With r2SCAN+rVV10, we obtain for a single W adatom on Cu(111) with Sb in a quarter of its top layer (remark: the adatom is metastable, as it's lower once it enters or rearranges the surface; functionals disagree on its spin; the added element's arrangement is assumed) an energy change on exchange with a surface atom of -2.518 eV.
With r2SCAN+rVV10, we obtain for a single W adatom on one layer of pseudomorphic Mo on Ta(110) (remark: the added element's arrangement is assumed) an energy change on exchange with a surface atom of -0.528 eV.
With r2SCAN+rVV10, we obtain for Cr/Al(110) (single adatom) (remark: the adatom is metastable, as it's lower once it enters or rearranges the surface) an energy change on exchange with a surface atom of -0.673 eV.